DFT results

HSE06 ΔSCF on r2SCAN+rVV10 geometries gives an N atom (bonded to 2 H and N, and to Hf of the surface; donating an H bond to O; one of 2 alike) of intact adsorbed N2H4 on pristine monoclinic HfO2(001) (adsorption density 0.95 nm⁻²) (remark: not checked against measurements; the surface is metastable, as it has a lower form) a core-level N 1s binding-energy shift (relative to N bonded to 2 H and N in gaseous N2H4) of 1.10 eV.
HSE06 ΔSCF on r2SCAN geometries predicts that a N self-interstitial complexed with Al-site Sc (N(i)–Sc(Al)) in 2H-AlN (charge -1, atom: N with 1 N at 1.49 Å, 2 Al at 1.76 to 1.88 Å and 1 Sc at 2.05 Å, part of the defect) (remark: such values missed their lab check) has a core-level N 1s binding-energy shift (relative to the perfect crystal) of -0.79 eV.
PBEsol ΔSCF on r2SCAN+rVV10 geometries gives an N atom (in C6H18N3Si; bonded to 2 C and Si, and to Si of the surface; N-C 1.49 to 1.50 Å, N-Si 2.02 Å, N-surface Si 1.81 Å) of reacted SiH(NMe2)3 (split into C6H18N3Si (on N and Si) and H (on N)) on bare β-Si3N4 (0001) surface (adsorption density 0.67 nm⁻²) (remark: not checked against measurements; the surface is metastable, as it has a lower form; other products may be lower) a core-level N 1s binding-energy shift (relative to N bonded to 2 C and Si in gaseous SiH(NMe2)3) of 1.80 eV.
r2SCAN ΔSCF on r2SCAN+rVV10 geometries predicts that an N atom (in C2H6N; bonded to 2 C, and to Si of the surface) of reacted ZrCp(NMe2)3 (split into C9H17N2Zr (on O) and C2H6N (on Si)) on dried amorphous SiO2, with strained, exposed Si and 1.4 free OH per nm² (coverage 0.69 per nm²) (remark: not checked against measurements; one small patch, and a learned potential made the glass; the surface is metastable, as it has a lower form; other products may be lower) has a core-level N 1s binding-energy shift (relative to N bonded to 2 C and Zr in gaseous ZrCp(NMe2)3, a mean over 3 such atoms) of 1.35 eV, an initial-state part of the N 1s shift (relative to N bonded to 2 C and Zr in gaseous ZrCp(NMe2)3, a mean over 3 such atoms) of 1.31 eV and a final-state (screening) part of the N 1s shift (relative to N bonded to 2 C and Zr in gaseous ZrCp(NMe2)3, a mean over 3 such atoms) of 0.04 eV.